- SiH(NMe2)3 adsorbed on fluorinated monoclinic HfO2(001), with 7.6 bridging F per nm², coverage 0.95 per nm², intact: r2SCAN+rVV10 (remark: partly dissociated, with a bond stretched by over 18%; one of several forms of this termination; the surface is metastable, as it has a lower form) shortest N(adsorbate)-Hf(surface) bond length 2.23 Å, shortest Si(adsorbate)-O(surface) bond length 1.70 Å, largest Si-N bond length change, adsorbed minus free molecule 0.368 Å, largest C-N bond length change, adsorbed minus free molecule 0.038 Å, largest Si-H bond length change, adsorbed minus free molecule -0.020 Å